PBEsol ΔSCF on r²SCAN+rVV10 geometries gives a C atom (in C7H9O2Si; bonded to 3 H and O) of the adsorbed product of the step O-SiPh(OMe)2* + H2O → O-SiPh(OH)(OMe)* + MeOH (earlier: SiPh(OMe)3 binds at O-H and loses OMe as MeOH) on amorphous SiO2 with a surface OH density of 4.1 nm⁻² (at a coverage of 0.69/nm²) (remark: not checked against measurements; one small patch, and a learned potential made the glass; the surface is metastable, as it has a lower form; the product may have lower forms) a core-level C 1s binding-energy shift (relative to C bonded to 3 H and O in gaseous SiPh(OMe)3) of 0.27 eV.

PBEsol ΔSCF on r²SCAN+rVV10 geometries gives a C atom (bonded to 3 H and Si; one of 3 alike) of intact adsorbed SiMe3(OMe) on HfO2(-111) (monoclinic, hydroxylated, 2.3 terminal OH nm⁻² + 2.3 bridging OH nm⁻²) (at a coverage of 0.76/nm²) (remark: not checked against measurements; at best metastable, as a reacted form is lower) a core-level C 1s binding-energy shift (relative to C bonded to 3 H and Si in gaseous SiMe3(OMe)) of 0.01 eV.

r²SCAN ΔSCF on r²SCAN+rVV10 geometries gives a C atom (in C7H7O; bonded to H and 2 C; one of 5 alike) of reacted benzaldehyde (turned into C7H7O (with H from the slab, on Si)) on (2×1)-reconstructed Si0.5Ge0.5(100) with each dimer atom capped by a single H (at a coverage of 0.82/nm²) (remark: not checked against measurements; one random arrangement of the alloy; other products may be lower) a core-level C 1s binding-energy shift (relative to C bonded to H and 2 C in gaseous benzaldehyde, a mean over 5 such atoms) of -1.52 eV, an initial-state part of the C 1s shift (relative to C bonded to H and 2 C in gaseous benzaldehyde, a mean over 5 such atoms) of -0.29 eV and a final-state (screening) part of the C 1s shift (relative to C bonded to H and 2 C in gaseous benzaldehyde, a mean over 5 such atoms) of -1.23 eV.

PBEsol ΔSCF on r²SCAN+rVV10 geometries predicts that a C atom (in C6H6N; bonded to H and 2 C; one of 5 alike) of the adsorbed product of the step OH* + aniline → NHPh* + H2O on hydroxyl-terminated bixbyite In2O3(111) with 3.4 bridging OH groups per square nanometer (at a coverage of 0.56/nm²) (remark: not checked against measurements; the product may have lower forms) has a core-level C 1s binding-energy shift (relative to C bonded to H and 2 C in gaseous aniline, C-C 1.39 to 1.40 Å) of -1.37 eV.

HSE06 ΔSCF on r²SCAN+rVV10 geometries predicts that a C atom (in C2F3O2; bonded to 3 F and C) of reacted CF3COOH (split into C2F3O2 (on Cu) and H (on O)) on bare Cu2O(111) (coverage 0.81 per nm²) (remark: not checked against measurements; another termination may be more stable; the surface is metastable, as it has a lower form; includes a rearrangement of the slab; other products may be lower; less sure, as electrons probably drifted into a level that the hole pulls down) has a core-level C 1s binding-energy shift (relative to C bonded to 3 F and C in gaseous CF3COOH) of -2.06 eV.

r²SCAN ΔSCF on r²SCAN+rVV10 geometries predicts that a C atom (bonded to 3 H and C) of intact adsorbed Si(nPr)Cl3 on adsorbate-free W(110) (at a coverage of 0.88/nm²) (remark: not checked against measurements; at best metastable, as a reacted form is lower) has a core-level C 1s binding-energy shift (relative to C bonded to 3 H and C in gaseous Si(nPr)Cl3, after adding the adsorbate-free surface's work function) of -1.11 eV, an initial-state part of the C 1s shift (relative to C bonded to 3 H and C in gaseous Si(nPr)Cl3, after adding the adsorbate-free surface's work function) of 0.73 eV and a final-state (screening) part of the C 1s shift (relative to C bonded to 3 H and C in gaseous Si(nPr)Cl3, after adding the adsorbate-free surface's work function) of -1.84 eV.

PBEsol ΔSCF on r²SCAN+rVV10 geometries gives a C atom (in C3H9Si; bonded to 3 H and Si; one of 3 alike) of the adsorbed product of the step N-H* + SiMe3(NMe2) → N-SiMe3* + HNMe2 on θ-TaN(0001), with a full layer of NH in the places of the next N (coverage 1.12 per nm²) (remark: not checked against measurements; an idealized termination; the program warned about the relaxation's electronic state; the slab is probably too thin, so it may be 0.4 eV off; the product may have lower forms; the hole is probably overscreened in this small cell) a core-level C 1s binding-energy shift (relative to C bonded to 3 H and Si in gaseous SiMe3(NMe2), after adding the adsorbate-free surface's work function) of -2.24 eV.

HSE06 ΔSCF on r²SCAN+rVV10 geometries predicts that a C atom (in a molecule with no bond to the surface; bonded to H, 2 C and Hf; one of 5 alike) of intact adsorbed HfCp(NMe2)3 on clean MgO(100) (at a coverage of 0.71/nm²) (remark: not checked against measurements) has a core-level C 1s binding-energy shift (relative to C bonded to H, 2 C and Hf in gaseous HfCp(NMe2)3) of 0.03 eV.